1. Sc3Nb6C8 (space group P-31m): DFT (r2SCAN) computed energy band gap 0.00 eV
2. Na₂Sr₄O₁₀ (space group #15): hybrid DFT (HSE06) computed energy band gap 4.70 eV
3. CsIr4Al3Sn (space group P4/nmm): r2SCAN+rVV10 computed energy band gap 0.00 eV
4. Al₂Zn₃Sb₂Te₃ (space group #5): r2SCAN+rVV10 computed energy band gap 1.84 eV
5. KBiO₃ (potassium bismuthate) (space group #165): hybrid DFT (HSE06) computed energy band gap 2.79 eV; vs lab value: KBiO3 (phase not stated): band gap 2.04 eV
6. HgSi2O4 (space group P-3m1): hybrid DFT (HSE06) computed energy band gap 0.31 eV
7. LiThSnP3 (space group P-3m1): an optimally tuned hybrid with spin-orbit coupling computed energy band gap 0.79 eV
8. KRbSi₂ (space group #142): DD-r2SCANH with spin-orbit coupling computed energy band gap 2.21 eV
9. LiSrYMg3N4 (space group Pc): hybrid DFT (HSE06) computed energy band gap 3.11 eV
10. Ag₃Si₄H₄I₃ (space group #2): hybrid DFT (HSE06) computed energy band gap 2.32 eV
11. Ga₄Ni₁₂B (space group #123), NM calculation: DFT (r2SCAN) computed energy band gap 0.00 eV
12. Tc₈Ti₁₀BaGe₂ (space group #129): DFT (r2SCAN) computed energy band gap 0.00 eV